First-principles data

HfNi9Ga2 in P4/mmm | r²SCAN | plasma frequency: 2.74 eV | RMS Fermi velocity: 2.28 ×10⁵ m/s | figure of merit ρ_0λ: 19.0 ×10⁻¹⁶ Ω m² | lowest Drude plasma frequency: 2.31 eV | highest plasma frequency ω_p in any direction: 2.93 eV | figure of merit ρλ along the optimal transport axis: 16.3 ×10⁻¹⁶ Ω m²
KNaPb2Cl6 in R3, rhombohedral | r2SCAN+rVV10 | atomic volume: 30.3 Å³ per atom
Mg2Au3Al in Cmmm | r²SCAN | interband part of Im ε(ω) at a photon energy of 0.5 eV: 68 | interband part of Im ε(ω) at a photon energy of 0.75 eV: 51 | interband part of Im ε(ω) at a photon energy of 1 eV: 37 | interband part of Im ε(ω) at a photon energy of 1.25 eV: 39 | interband part of Im ε(ω) at a photon energy of 1.5 eV: 29 | interband part of Im ε(ω) at a photon energy of 2 eV: 20
Cs2SiTe4 in C2/m, monoclinic | HSE06 | calculated direct band gap: 2.05 eV | calculated E_g^SOC: 1.88 eV | calculated minimum direct band gap with spin-orbit coupling: 1.99 eV